Calculated properties

- CaNb6Ga (Cmcm, No. 63): r2SCAN meta-GGA (remark: the magnetic order is undecided) largest local moment 0.05 μB, Js 0.01 T, absolute DOS spin polarization at EF 1 %
- Cu(OH)Br (Pbca, No. 61): r2SCAN+rVV10 largest local moment 0.61 μB, Js 0.00 T, energy by which FM order is favored over the best competing order -21 meV per magnetic atom
- FeVO3 (Pna21, No. 33): r2SCAN meta-GGA largest local moment 3.55 μB, Js 0.00 T, energy by which FM order is favored over the best competing order -145 meV per magnetic atom; vs measured: FeVO3 (phase not stated): saturation moment per atom 0.03 μB (4.2 K, at 11 kG, weak net moment, vibrating coil magnetometer)
- CaFe2ScN3 (Pmmm): r2SCAN meta-GGA largest local moment 2.58 μB, Js 0.00 T, absolute DOS spin polarization at EF 0.00 %, energy by which FM order is favored over the best competing order -245 meV per magnetic atom
- Cu2IrO4 (P2/m): r2SCAN+rVV10 largest local moment 0.57 μB, Js 0.00 T, absolute DOS spin polarization at EF 0.00 %, energy by which FM order is favored over the best competing order -54 meV per magnetic atom
- ErFeC (P42/mmc, No. 131): r2SCAN meta-GGA (remark: 4f moments left out) largest local moment 1.98 μB, Js 0.00 T, absolute DOS spin polarization at EF 0.00 %, energy by which FM order is favored over the best competing order -199 meV per magnetic atom
- LiNiO2 (C2/m, No. 12): r2SCAN+U (remark: the magnetic order is undecided) largest local moment 1.49 μB, Js 0.35 T, absolute DOS spin polarization at EF 100 %, energy by which FM order is favored over the best competing order 2 meV per magnetic atom
- Ba2Mn3CuSb3Te (P4/nmm, No. 129): r2SCAN meta-GGA largest local moment 4.14 μB, Js 0.00 T, energy by which FM order is favored over the best competing order -316 meV per magnetic atom
- In2V2Te5 (P63/mmc): r2SCAN+rVV10 largest local moment 2.53 μB, Js 0.00 T, energy by which FM order is favored over the best competing order -82 meV per magnetic atom
- MnAuNbS4 (P3m1, No. 156): HSE06+D3 (remark: the magnetic order is undecided) largest local moment 3.45 μB, Js 0.00 T, energy by which FM order is favored over the best competing order -15 meV per magnetic atom
- CuWO3F2 (P21/m, No. 11): r2SCAN+U+rVV10 largest local moment 0.78 μB, Js 0.00 T, energy by which FM order is favored over the best competing order -1 meV per magnetic atom
- Y2IrO5 (P21/c, No. 14): r2SCAN meta-GGA largest local moment 0.52 μB, Js 0.00 T, energy by which FM order is favored over the best competing order -7 meV per magnetic atom
- NaOsWO6 (R3): HSE06 hybrid DFT largest local moment 1.16 μB, Js 0.00 T, energy by which FM order is favored over the best competing order -243.4 meV per magnetic atom
- Ni2AlO4 (P4332, No. 212): r2SCAN meta-GGA largest local moment 1.52 μB, Js 0.53 T, energy by which FM order is favored over the best competing order 6 meV per magnetic atom
- KFe2Sb2 (Cmmm, No. 65): r2SCAN meta-GGA largest local moment 3.05 μB, Js 0.00 T, absolute DOS spin polarization at EF 0.00 %, energy by which FM order is favored over the best competing order -145 meV per magnetic atom
- Cu2TcO3 (C2/m, No. 12): r2SCAN+U largest local moment 1.70 μB, Js 0.00 T, energy by which FM order is favored over the best competing order -7 meV per magnetic atom
- Cu3NiO6 (P21, No. 4): r2SCAN+U largest local moment 1.06 μB, Js 0.12 T, absolute DOS spin polarization at EF 100 %
- MnAu6Zn (I4mm, No. 107): r2SCAN meta-GGA largest local moment 4.36 μB, Js 0.00 T, absolute DOS spin polarization at EF 0.00 %, energy by which FM order is favored over the best competing order -23 meV per magnetic atom
- Cu2TaAl (P3m1): r2SCAN meta-GGA largest local moment 0.34 μB, Js 0.05 T, absolute DOS spin polarization at EF 15 %, energy by which FM order is favored over the best competing order 4 meV per magnetic atom
- Mg2Mn2VO5 (Immm, No. 71): r2SCAN+U largest local moment 4.19 μB, Js 0.00 T, energy by which FM order is favored over the best competing order -138.3 meV per magnetic atom
- MnS2 (Pnnm, No. 58): r2SCAN+rVV10 largest local moment 3.46 μB, Js 0.68 T, absolute DOS spin polarization at EF 93 %, energy by which FM order is favored over the best competing order 21 meV per magnetic atom; vs measured: MnS2 (Pa-3): ordered moment 5 μB (for Mn, 4.2 K)
- CoAlCrBSe6 (P-3, No. 147): r2SCAN+rVV10 (remark: the magnetic order is undecided) largest local moment 2.97 μB, Js 0.17 T, absolute DOS spin polarization at EF 17 %, energy by which FM order is favored over the best competing order 0.0 meV per magnetic atom
- MnMoBO4 (P21): HSE06 hybrid DFT largest local moment 4.22 μB, Js 0.00 T, energy by which FM order is favored over the best competing order -8 meV per magnetic atom
- In2RuO6 (Pbcn, No. 60): r2SCAN meta-GGA largest local moment 0.99 μB, Js 0.00 T, absolute DOS spin polarization at EF 0.00 %, energy by which FM order is favored over the best competing order -18 meV per magnetic atom
- V2SiSe5 (C2/m, No. 12): r2SCAN+rVV10 (remark: the magnetic order is undecided) largest local moment 1.57 μB, Js 0.00 T, absolute DOS spin polarization at EF 0.00 %, energy by which FM order is favored over the best competing order -1 meV per magnetic atom
- Sc3InSe4 (P4/mmm, No. 123): r2SCAN+rVV10 (remark: the magnetic order is undecided) largest local moment 0.32 μB, Js 0.00 T, absolute DOS spin polarization at EF 0.00 %, energy by which FM order is favored over the best competing order -2 meV per magnetic atom
- PbNi2SnO6 (R3, No. 146): r2SCAN+U largest local moment 1.68 μB, Js 0.00 T, energy by which FM order is favored over the best competing order -30 meV per magnetic atom
- Ca2Mg2Cd2NiO7 (R-3m, No. 166): r2SCAN meta-GGA largest local moment 1.64 μB, Js 0.00 T, energy by which FM order is favored over the best competing order -4 meV per magnetic atom
- MnCo3Al4 (P4/mmm): r2SCAN meta-GGA largest local moment 3.04 μB, Js 0.17 T, absolute DOS spin polarization at EF 43 %, energy by which FM order is favored over the best competing order 22 meV per magnetic atom
- MoF5 (C2/m, No. 12): r2SCAN+U+rVV10 largest local moment 0.50 μB, Js 0.00 T, energy by which FM order is favored over the best competing order -19 meV per magnetic atom
- YRuVO6 (P-1, No. 2): r2SCAN meta-GGA largest local moment 1.01 μB, absolute DOS spin polarization at EF 17 %, energy by which FM order is favored over the best competing order -30.4 meV per magnetic atom
- PdGaF7 (Immm, No. 71): r2SCAN+rVV10 largest local moment 0.96 μB, Js 0.00 T, energy by which FM order is favored over the best competing order -9 meV per magnetic atom